Computed values

formula	case	theory	remark	assigned motion's contribution to the vibrational band [%]
hydroxylated α-cristobalite SiO2(101) (single silanols, 4.9 OH/nm²)	band of the bend of OH bonded to Si (mixed with the Si-O stretch of OH bonded to Si; the 3rd highest in wavenumber of 4 such; one mode per cell) at the reacting site after the step O-H* + Si(nPr)(OMe)3 → O-Si(nPr)(OMe)2* + MeOH, 1.6 nm² cell	r2SCAN+rVV10	the product may have lower forms	45
OH-covered monoclinic HfO2(-111) (2.3 terminal OH nm⁻², 2.3 bridging OH nm⁻²)	band of the bend of OH bonded to two Hf (mixed with the Ti-O stretch of O bonded to Hf and Ti; the 4th highest in wavenumber of 5 such; one mode per cell) at the reacting site after the step O-H* + TiCl4 → O-TiCl3* + HCl, 1.3 nm² cell	r2SCAN+rVV10	the product may have lower forms	48
(1-102)-oriented α-Al2O3 with a hydroxylated surface (4.1 terminal and 4.1 bridging OH sites/nm²)	band of the bend of OH bonded to three Al (mixed with the Al-O stretch of O bonded to three Al and Hf; the 4th highest in wavenumber of 4 such; one mode per cell) at the reacting site after the step O-H* + HfCl4 → O-HfCl3* + HCl, 1.2 nm² cell	r2SCAN+rVV10	the product may have lower forms; less sure, as it couples to atoms that were held	26
Mo(110) (clean)	band of the bend of CH bonded to two C and two Mo (mixed with the C-C stretch of CH bonded to two C and Mo; skeletal bend at CH bonded to two C and two Mo; the 2nd highest in wavenumber of 3 such; one mode per cell) at the reacting site after the step aniline → NHPh* + H* (aniline dissociates at a bond to H), 1.1 nm² cell	r2SCAN+rVV10	the product may have lower forms	35